Within r2SCAN, the Mn-Pd-Pt compound Mn₄Pd₅Pt₄ [I4/m] is found to have an avg. Bader charge (Mn) of 0.97 e, an avg. Bader charge (Pd) of -0.33 e and an avg. Bader charge (Pt) of -0.56 e. RbMnPuCl₆ (rubidium manganese plutonium chloride) [P3̄1c] was studied in r2SCAN+U+rVV10, where its site-projected magnetic moment of Mn equals 4.50 μB, its site-projected magnetic moment of Pu equals -4.70 μB and its site-projected magnetic moment of Cl equals 0.04 μB.